First-principles data

compound	system	functional	remark	result
a-Mo50Al50	melt-quench model	LDA on PBEsol geometries	a learned potential made the glass	N(EF) 0.58 states/(eV atom)
the gas-phase dissociative electron attachment e⁻ + Mo(NtBu)(NMe2)2 → Mo(NtBu)(NMe2)⁻ + NMe2	-	PBE0-D3(BJ)//ωB97X-D3(BJ)	not checked against measurements; a ground state's spin is unsure	thermochemical reaction threshold ΔE(0 K) 2.30 eV